| Crystal | Functional | 200 °C forward rate constant, log10(k/s⁻¹) | 300 °C forward rate constant, log10(k/s⁻¹) | 400 °C forward rate constant, log10(k/s⁻¹) | log10 of the reverse rate coefficient in s⁻¹ per surface site at 300 °C, for unit coverages of the reacting species |
|---|---|---|---|---|---|
| MoOI<sub>2</sub>* → MoI<sub>2</sub>* + O* on the Mo/Si-terminated (110) surface of tetragonal MoSi<sub>2</sub> | harmonic transition-state theory on RPBE//rev-vdW-DF2 | 3.5 | 5.2 | 6.4 | 7.2 |